The O-Al pair (O_i–Al_Ga) in beta-gallium sesquioxide (charge +1, spin 1/2, on the Ga site with 6 O at a mean 2.00 Å, about C1 symmetry, nucleus: Ga with 4 O at 1.79 to 2.06 Å, 2.41 Å from the atom with the most spin) was studied in HSE06 (remark: the isotropic part lacks core polarization), where its isotropic hf interaction constant a of ⁶⁹Ga equals -7.07 MHz and its Ga-69 dipolar hyperfine constant A_dip (A∥ = A_iso + 2A_dip) equals 1.13 MHz.

Within DD-PBE0 on HSE06 geometries, the vacancy-Al pair (VGa–AlGa) in wurtzite gallium mononitride [No. 186] (charge -2, spin 1/2, about C1 symmetry, nucleus: Ga with 4 N at 1.92 to 1.95 Å, 1.93 Å from the atom with the most spin) (remark: the isotropic part lacks core polarization) is found to have an isotropic hf interaction constant a of ⁶⁹Ga of -92.2 MHz and a Ga-69 dipolar hyperfine constant A_dip (A∥ = A_iso + 2A_dip) of 3.16 MHz.

The vacancy-N pair (VO–NO) in indium gallium zinc oxide [No. 10] (Ga and Zn ordered in rows, charge 0, spin 1/2, on the O site with 2 Ga and 2 Zn at a mean 1.99 Å and the O site with 2 Ga and 2 Zn at a mean 2.03 Å, about C1 symmetry, nucleus: Ga with 4 O at 1.90 to 2.07 Å, with the most spin) was studied in PBEsol on HSE06 geometries (remark: this charge is never the stable one; the isotropic part lacks core polarization), where its isotropic hf interaction constant a of ⁶⁹Ga equals 1280 MHz and its Ga-69 dipolar hyperfine constant A_dip (A∥ = A_iso + 2A_dip) equals 35.8 MHz.